Within DFT (r2SCAN), the Ge-N pair (Ge_Ga–N_O) in monoclinic Ga2O3 (charge 0, at a 4-fold site of Ga and a 4-fold site of O, Cs symmetry) is found to have a bond length r(N–Ge) in the defect centre of 1.787 Å and a total spin magnetic moment of 0 Bohr magnetons.